{"compound": "FeCoPd₂(1 1 0) surface", "space_group": "Pmmm", "system": "4.4 Å film", "method": "PW91", "work function φ [eV]": 4.8}
{"compound": "Zr2PtNi", "space_group": "P21/m", "system": "(010) surface, 4.2 Å film", "method": "DFT-PBE", "specific surface energy [J m⁻²]": 1.7}
{"compound": "HfCoNiSi₂(0 1 0) surface", "space_group": "C2/m", "system": "5.5 Å film", "method": "DFT-r2SCAN", "nearest-neighbor distance averaged over all atoms [angstrom]": 2.305, "height difference between the highest and lowest nuclei in the film [angstrom]": 4.134, "closest atom–atom distance [angstrom]": 2.149}
{"compound": "Hf₃TiO₈", "space_group": "C222", "method": "DFT-PBEsol", "volume per atom [A^3/atom]": 13}
{"compound": "bcc Au(0 0 1) surface", "system": "14.9 Å film", "method": "revPBE", "remark": "doubtful: it includes the strain energy of another functional's geometry", "specific surface energy [J m⁻²]": 0.8, "lab value": "Au (Fm-3m): mean surface energy = 1.41 J/m² (at melting point, in vacuum, zero creep)"}
{"compound": "CoAuGe₂(1 0 0) surface", "space_group": "Pmn2₁", "system": "5.5 Å film", "method": "DFT-PBE", "work function φ [eV]": 4.5}
{"compound": "ScAlN₂(112̄0) surface", "space_group": "R3̄m", "system": "4.5 Å film", "method": "DFT-PBEsol", "work function φ [eV]": 3.7}
{"compound": "Ti₃Pt₂Pd₃Si₈", "space_group": "Pm", "system": "V_Si⁰ center (next to 3 Pd, 2 Pt, 5 Si and 3 Ti), 32-atom cell, from the pure elements", "method": "DFT-PBEsol", "defect formation energy [eV]": 0.9}
{"compound": "Heusler LiAg2Sn", "space_group": "Fm-3m", "system": "(110) surface, 4.6 Å film", "method": "PBE+D2", "D(E) averaged from about 0.2 eV below to about 0.2 eV above E_F [states/eV per atom]": 0.344}
{"compound": "MgInAlO₄(112̄0) surface", "space_group": "R3m", "system": "5.0 Å film", "method": "PBE0", "calculated band gap [eV]": 3.8}
{"compound": "HfTiO₄(1 0 0) surface", "space_group": "I4̄m2", "system": "7.8 Å film", "method": "DFT-PBE", "specific surface energy [J m⁻²]": 0.6}
{"compound": "GaAlAs₂(112̄0) surface", "space_group": "P3m1", "system": "4.0 Å film", "method": "MACE-MPA-0+D3(BJ) (machine-learned potential)", "specific surface energy [J m⁻²]": 0.8}